1. amorphous SiO2 with 4.1 OH per nm², (cyclopentadienyl)tris(dimethylamido)hafnium adsorbed on a full inhibitor layer of butyl(dimethylamino)dimethylsilane (bound by SiMe2(nBu)(NMe2) + H* → SiC6H15* + C2H7N; 2.1 per nm²), 1.45 nm² cell, gas at 10 Pa: transition-state theory on optB88-vdW//r2SCAN+rVV10 (remark: not checked against measurements; one patch of a glass that a learned potential made; the slab has a lower form; with estimated vibrations) log10 θ<sub>eq</sub> of the intact molecule at 250 °C, neglecting reactions -5.5
2. clean Ru(0001) surface, tricarbonyl(1,3-cyclohexadiene)ruthenium adsorbed on a full inhibitor layer of 3-hexyne (bound by hexyne → C6H9* + ½ H2; 3.2 per nm²), less one molecule per cell,, A = 1.57 nm², P = 10 Pa: transition-state theory on r2SCAN+rVV10 (remark: not checked against measurements; it binds more strongly between the inhibitors; with estimated vibrations) log10 θ<sub>eq</sub> of the intact molecule at 250 °C, neglecting reactions -9.3
3. amorphous Si<sub>3</sub>N<sub>4</sub> surface with 4.3 NH<sub>2</sub> nm⁻² and 4.3 NH nm⁻², BCl3 adsorbed, A = 1.16 nm², P = 10 Pa: transition-state theory on ωB97M-V//r2SCAN+rVV10 (remark: not checked against measurements; includes a surface proton's move; one patch of a glass that a learned potential made; the slab has a lower form) log10 θ<sub>eq</sub> of the intact molecule at 250 °C, neglecting reactions 0.0
4. bare W(110), methoxo(methyl)bis(methylcyclopentadienyl)hafnium adsorbed on a full inhibitor layer of 3-hexyne (bound by hexyne → C6H9* + ½ H2; 3.4 per nm²), 1.48 nm² cell, gas at 10 Pa: transition-state theory on r2SCAN+rVV10 (remark: not checked against measurements; with estimated vibrations) log10 θ<sub>eq</sub> of the intact molecule at 250 °C, neglecting reactions -8.6
5. bare (100) face of TiN, tricarbonyl(cycloheptatriene)molybdenum adsorbed on a full inhibitor layer of butanal (bound by butanal → C4H7O* + ½ H2; 5.6 per nm²), less one molecule per cell,, A = 1.78 nm², P = 10 Pa: transition-state theory on rev-vdW-DF2//r2SCAN+rVV10 (remark: not checked against measurements; its electronic state is in doubt; with estimated vibrations) log10 θ<sub>eq</sub> of the intact molecule at 250 °C, neglecting reactions -10.2
6. a-HfO<sub>2</sub> (6.7 OH/nm²), HfI4 adsorbed on a full inhibitor layer of acetic acid (bound by AcOH + OH* → C2H3O2* + H2O; 6.7 per nm²), A = 1.19 nm², P = 10 Pa: transition-state theory on HSE06-D3(BJ)//r2SCAN+rVV10 (remark: not checked against measurements; one patch of a glass that a learned potential made; with estimated vibrations) log10 θ<sub>eq</sub> of the intact molecule at 250 °C, neglecting reactions 0.0